r2SCAN+rVV10 predicts that the reaction Hf(NMe2)4 → C8H23HfN4* + H* (by C-H scission; Hf(NMe2)4 = tetrakis(dimethylamido)hafnium) at a full inhibitor layer of 1-hexene (bound by BuCHCH2 → C6H11* + ½ H2; 3.4 per nm²), less one molecule per cell, on bare (110) face of tungsten (1.48 nm² cell) has a Bader charge of the reacting W atom at the transition state of 0.27 e, a Bader charge of the reacting C atom at the transition state of 0.27 e and a Bader charge of the reacting H atom at the transition state of -0.24 e.